First-principles data

Formula  Symmetry  Case  Theory  Remark  ε(0)
ThOsH6  R-3m  +2% biaxial strain in the (10-10) plane  r2SCAN  -  57.3
orthorhombic Al1 Hg2 K1 S4  I222  P = 1.5 GPa  r2SCAN  -  9.6
tetragonal Na2 P1 Rb1 S4  I4̄2m  -  PBEsol  -  7.4
LaAuSe2  C2/m  -  PBEsol  doubtful  17.4
rhombohedral Mg3 O8 Sb2  R3̄m  -  r2SCAN+D3(BJ)  -  9.9
monoclinic Al2 In1 N6 Sc2 Y1  Cm  +1.5% [001]/[010] shear strain  r2SCAN  -  42.9
trigonal ordered Mg₀.₅Hg₀.₂₅Zn₀.₂₅S  P3m1  -  PBEsol  doubtful  9.7
orthorhombic Bi1 Ca2 Cd2 K4 Sb3  Fmm2  -  PBEsol  doubtful  14.3
Al2SSe2  Imm2  -  r2SCAN  -  7.7
tetragonal Ag2 Mg1 S4 Si1  I4̄  -  PBEsol  -  8.3
tetragonal Al1 Na1 Sn1 Te4  I4̄  -  PBEsol  doubtful  10.8
tetragonal As1 O8 V1 Y2  I4̄m2  -  PBEsol  -  10.7